Calculated properties

Compound & System & Functional & Remark & Result \\
\hline
hydroxylated α-Al$_{2}$O$_{3}$(0001) termination with 15.3 μ-OH/nm² & N atom (in a molecule with no bond to the surface; bonded to 2 C and Si; one of 2 alike) of intact adsorbed SiH2(NEt2)2, θ = 0.73 nm⁻² & HSE06 ΔSCF on r2SCAN+rVV10 geometries & not checked against measurements & N 1s core-level shift (CLS) vs. N bonded to 2 C and Si in gas-phase BDEAS -0.86 eV \\
Al$_{2}$Se$_{2}$Te quintuple layer of α-In$_{2}$Se$_{3}$ type (Te-Al-Se-Al-Se from the top) & polar structure (tetrahedral metal below), homogeneous reversal with the lattice fixed, starting from tetrahedral metal below and octahedral above, s is the all-atom path length & r2SCAN+rVV10 & not checked against measurements & vacuum-to-vacuum electrostatic potential step (top minus bottom, s = 0.34 Å) -1.55 V; vacuum-to-vacuum electrostatic potential step (top minus bottom, s = 0.69 Å) -1.45 V; vacuum-to-vacuum electrostatic potential step (top minus bottom, s = 1.03 Å) -1.29 V; vacuum-to-vacuum electrostatic potential step (top minus bottom, s = 1.38 Å) -1.10 V; vacuum-to-vacuum electrostatic potential step (top minus bottom, s = 1.84 Å) -0.71 V; vacuum-to-vacuum electrostatic potential step (top minus bottom, s = 2.17 Å) -0.26 V \\
CH3N(CH2)CH2 adsorbed on Al/Cu-terminated θ-CuAl2(101) & - & rev-vdW-DF2 & - & net atoms-in-molecules (AIM) charge of the adsorbate -1.19 e; change in work function due to adsorption of one adsorbate per 1.41 nm² -0.46 eV; highest harmonic wavenumber of the adsorbate 3023 cm⁻¹ \\
gaseous Mo(CO) & name: carbonylmolybdenum & binary-encounter-Bethe (BEB) theory on G0W0 levels//ωB97X-D3(BJ) & not checked against measurements & total ionization cross section at an incident electron energy of 50 eV 10.6 Å²; total ionization cross section at an incident electron energy of 70 eV 10.9 Å²; total ionization cross section at an incident electron energy of 100 eV 10.5 Å²; total ionization cross section at an incident electron energy of 200 eV 8.27 Å²; total ionization cross section at an incident electron energy of 500 eV 4.88 Å²; total ionization cross section at an incident electron energy of 1000 eV 2.96 Å² \\
SiH$_{2}$I$_{2}$* → SiH$_{2}$I* + I* step on CoSi$_{2}$(111) with Si termination and 3.4 EtCp per nm² preadsorbed & slab area 1.49 × 10⁻¹⁴ cm² per cell & harmonic transition-state theory on optB88-vdW//rev-vdW-DF2 & the same calculation in rev-vdW-DF2 missed its lab check on clean surfaces' barriers; the layer rearranges into a higher form than its reference, and a lower one may exist; the layer has a lower arrangement that the search missed; a lower path may have been missed; no saddle, and the path may rise further & log₁₀(k_−1/s⁻¹), reverse step, per site with θ = 1 for each reacting adsorbate, T = 300 °C -11.6 \\
pristine ($\bar{1}$11) facet of m-HfO$_{2}$ & one impact of a neutral 25 eV Xe atom, along the normal, aimed 0.1 Å from the highest Hf atom, closest distance of the line 1.69 Å to O at the top and 0.10 Å to Hf 0.9 Å below the top, with the slab at 0 K, depths taken from the host's highest atom, positive beneath, negative above & r2SCAN molecular dynamics & the total energy wasn't well conserved; one trajectory, not a mean & E$_{k}$(slab) after 1.3 fs 0.00 eV; E$_{k}$(slab) after 11.6 fs 0.00 eV; E$_{k}$(slab) after 22.3 fs 0.00 eV; E$_{k}$(slab) after 33 fs 0.04 eV; E$_{k}$(slab) after 43.8 fs 0.29 eV; E$_{k}$(slab) after 55.7 fs 5.52 eV \\
bond-breaking step CCO* → C2* + oxygen adatom on rhodium (211) with a preadsorbed CHC density of 3.7 nm⁻² & slab area 1.07 × 10⁻¹⁴ cm² per cell & rev-vdW-DF2 & not checked against measurements & energy change of the surface reaction, each species adsorbed on its own 1.15 eV \\
α-cristobalite SiO2(101) with 4.9 single silanols per nm² & band of the O-H stretch of hydrogen-bonded OH bonded to Si (the higher in wavenumber of 2 such; one mode per cell) at the reacting site after the step O-H* + SiMe3(NC4H8) → O-SiMe2(NC4H8)* + CH4, 1.6 nm² cell & r2SCAN+rVV10 & not checked against measurements; the product may have lower forms & out-of-plane IR intensity per cell 1.3 km/mol \\
Te-site-doped 2H-MoTe$_{2}$ (P63/mmc) with an atomic ratio As/(Te + As) of 1% (2.6×10²⁰ cm⁻³) & bulk layered material, ordered neutral dopants, lattice constants fixed at pristine r2SCAN+rVV10 values, SOC neglected & LAK on r2SCAN+rVV10 geometries & the same calculation in HSE06 missed its lab check & calculated change in E$_{g}$ with doping (host-like valence edge to host-like conduction edge) -0.051 eV \\
B/La co-doped zinc-blende AlN (12.5% B and 12.5% La, as fractions of cation sites) & fully relaxed, single Al$_{36}$B$_{6}$La$_{6}$N$_{48}$ SQS & r2SCAN+rVV10 & - & effective CN of N 2.8; average first-shell bond length of N 1.788 Å \\
zircon (ZrSiO$_{4}$) & complex of nitrogen at the oxygen position and phosphorus at the silicon position, charge -1, spin 1/2, about C1 symmetry, nucleus: P with 3 O at 1.55 to 1.57 Å and 1 N at 1.56 Å, part of the defect, 3.68 Å from the atom with the most spin & HSE & this charge is never the stable one; the isotropic part lacks core polarization & ³¹P Fermi contact hyperfine constant 1.05 MHz; axial hyperfine parameter b of phosphorus-31 (with A∥ = a + 2b) 1.81 MHz \\
PH$_{3}$ on Si(111) terminated by one OH group per surface Si atom & coverage 0.87 × 10¹⁴ cm⁻², molecular state & HSE06-D3//r2SCAN+rVV10 & not checked against measurements; an idealized termination & adsorption energy (negative if bound) -0.35 eV \\